Calculated properties

crystal & symmetry & case & method & remark & result & experiment \\
\hline
Mn7NiN2 & P4/mmm & - & BEEF-vdW & doubtful & net spin moment 0.68 Bohr magnetons per atom & - \\
W$_2$S$_3$Se & No. 160 & ε$_{biax}$ = -2.4% in the (0001) plane & r²SCAN+D3(BJ) & - & lattice parameter a 3.124 Å; lattice constant c 76.36 Å; calculated density 8.382 g/cm^3; mean distance to the closest neighbouring atom 2.411 Å; minimum distance from Se to its nearest neighbors 2.504 Å; distance from Se to its farthest first-shell neighbor 2.505 Å & - \\
Ga$_5$PAs$_4$ & No. 44 & - & MACE-MPA-0 (machine-learned potential) & - & atomic volume 23.0 Å3/atom & - \\
MnPtCoSn & F-43m & - & SOGGA11 & without LO-TO splitting & highest-frequency Γ mode without LO–TO splitting 185 1/cm & - \\
stannite copper cadmium germanium selenide & - & under biaxial strain of -4.5% in the (100) plane, other dimensions fixed & PBEsol+D3(BJ) & doubtful: the gap is so narrow that the bands may be crossed or inverted & calculated band gap 0.05 eV & unstrained Cu2CdGeSe4 (α, stannite type, I-42m): band gap = 1.2 eV \\
Y$_2$MnPd$_4$As$_3$ & No. 115 & - & SevenNet-l3i5 (machine-learned potential) & - & lowest zone-center optical phonon frequency (negative if imaginary) 41.66 1/cm & - \\
Ta$_4$AlW$_5$ & No. 123 & ε$_{biax}$ = +2.4% in the (100) plane & r²SCAN+SOC & - & DOS within ~0.2 eV of E$_F$ 0.664 states/eV per atom & - \\
SnGeSeTe & No. 160 & - & mBJ & - & hole effective mass (harmonic mean over directions) 0.133 mₑ & - \\
Na$_2$ZrSeO$_6$ & No. 148 & - & MACE-MPA-0 (machine-learned potential) & - & bulk modulus B 135 GPa & - \\
W$_4$Al$_3$ & No. 139 & - & r2SCAN & - & calculated band gap 0.00 eV & - \\
carbon diselenide & No. 64 & 3 GPa & HSE06+D3(BJ) & - & calculated band gap 1.85 eV & - \\
B$_5$AlP$_5$As & No. 156 & - & PET-OMAD-S (machine-learned potential) & without LO-TO splitting & highest-frequency Γ mode without LO–TO splitting 744 1/cm & - \\